According to harmonic transition-state theory on rev-vdW-DF2, the surface reaction Rh(CH2CHCH2)3_ads → Rh(CH2CHCH2)2(CH2CHCH)_ads + H_ads on Rh(111) with 5.1 × 10¹⁴ cm⁻² of preadsorbed H (surface cell area 1.57 nm²) (remark: this method missed its lab check on clean surfaces' barriers; the barrier may be far too high, as the path may not begin at the reactant's lowest pose; the barrier may be too low, as DFT didn't follow the whole path; may be too fast, as any rise to the separated fragments isn't counted) has a 200 °C forward rate constant, log10(k/s⁻¹) of 2.5, a 300 °C forward rate constant, log10(k/s⁻¹) of 4.4 and a 400 °C forward rate constant, log10(k/s⁻¹) of 5.8. At the harmonic transition-state theory on RPBE//rev-vdW-DF2 level, the elementary step *SiCl4 → *SiCl3 + *Cl on Si-terminated C54-TiSi2(111) in the presence of 8.8 preadsorbed CH3 per nm² (surface cell area 1.36 nm²) (remark: the surface itself rearranges; may include a further rebuilding of the surface; the barrier may be too low, as DFT didn't follow the whole path; may be too fast, as any rise to the separated fragments isn't counted; the reactant is unbound in this method, so this means little) shows a 200 °C forward rate constant, log10(k/s⁻¹) of -9.6, a 300 °C forward rate constant, log10(k/s⁻¹) of -5.7 and a 400 °C forward rate constant, log10(k/s⁻¹) of -2.9. According to harmonic transition-state theory on optB88-vdW//rev-vdW-DF2, the dissociation of adsorbed cyclo[C(CH2CH3)(SiH2)CHCHCHCH] into adsorbed EtCp and SiH2 on the Co/Si-terminated (110) surface of CoSi2 (remark: the same calculation in rev-vdW-DF2 missed its lab check on barriers) has a 200 °C forward rate constant, log10(k/s⁻¹) of 6.2, a 300 °C forward rate constant, log10(k/s⁻¹) of 7.7, a 400 °C forward rate constant, log10(k/s⁻¹) of 8.7 and a log10 of the site-normalized backward rate constant in s⁻¹ at unit coverages, 300 °C of 7.7. According to harmonic transition-state theory on optB88-vdW//rev-vdW-DF2, the reaction Cu(CH3C(O)CHC(CH2)O)(acac)* → Cu(acac)* + CH3C(O)CHC(CH2)O* on Al/Cu-terminated θ-CuAl2(101) (acac: acetylacetonate) (remark: the same calculation in rev-vdW-DF2 missed its lab check on barriers; the saddle has no imaginary mode on a rigid slab; further bonds break past the saddle) has a 200 °C forward rate constant, log10(k/s⁻¹) of 12.4, a 300 °C forward rate constant, log10(k/s⁻¹) of 12.4, a 400 °C forward rate constant, log10(k/s⁻¹) of 12.4 and a log10 of the site-normalized backward rate constant in s⁻¹ at unit coverages, 300 °C of 8.2. At the harmonic transition-state theory on optB88-vdW//rev-vdW-DF2 level, CH3N(CH3)CH2C(CH3)O_ads → CH3CCH2N(CH3)CH3_ads + O_ads on aluminum-terminated NiAl(100) (remark: the same calculation in rev-vdW-DF2 missed its lab check on barriers) shows a 200 °C forward rate constant, log10(k/s⁻¹) of 6.4, a 300 °C forward rate constant, log10(k/s⁻¹) of 7.6, a 400 °C forward rate constant, log10(k/s⁻¹) of 8.5, a log10 of the site-normalized backward rate constant in s⁻¹ at unit coverages, 300 °C of -3.1 and a log10 of the reactive sticking probability at 300 °C of 0.0. According to harmonic transition-state theory on rev-vdW-DF2, the reaction SiH3N(CH3)2* → N(CH3)2* + SiH3* on Ru/Si-terminated CsCl-type RuSi(110) precovered with 2.1 tmm per nm² (0.97 nm² cell, tmm: trimethylenemethane) (remark: this method missed its lab check on clean surfaces' barriers; an adsorbed state may be short-lived; it may split as it lands; the layer rearranges into a higher form than its reference, and a lower one may exist; only an estimate, as no saddle converged; may be too fast, as any rise to the separated fragments isn't counted) has a 200 °C forward rate constant, log10(k/s⁻¹) of -5.4, a 300 °C forward rate constant, log10(k/s⁻¹) of -2.3 and a 400 °C forward rate constant, log10(k/s⁻¹) of -0.2. At the harmonic transition-state theory on RPBE//rev-vdW-DF2 level, TiF4* → TiF3* + F* over Al-terminated Al3Ti(110) in the presence of 7.1 CH3 per nm² (surface cell area 1.4 nm²) (remark: the surface itself rearranges; the layer rearranges into a lower form than its reference; an adsorbed state may be short-lived; the layer has a lower arrangement that the search missed; counts from the reactant's rearranged layer; the top may be too high, as its layer is in a higher form than the reactant's; the search may have missed a lower arrangement of the layer; the layer is metastable; may be too fast, as any rise to the separated fragments isn't counted; the reactant is unbound in this method, so this means little) shows a 200 °C forward rate constant, log10(k/s⁻¹) of -1.1, a 300 °C forward rate constant, log10(k/s⁻¹) of 1.2 and a 400 °C forward rate constant, log10(k/s⁻¹) of 2.9. At the harmonic transition-state theory on RPBE//rev-vdW-DF2 level, CHCCHCC* → CHCCCC* + H* on Al/Ru-terminated RuAl(110) shows a 200 °C forward rate constant, log10(k/s⁻¹) of -1.1, a 300 °C forward rate constant, log10(k/s⁻¹) of 1.5, a 400 °C forward rate constant, log10(k/s⁻¹) of 3.3 and a log10 of the site-normalized backward rate constant in s⁻¹ at unit coverages, 300 °C of 6.3.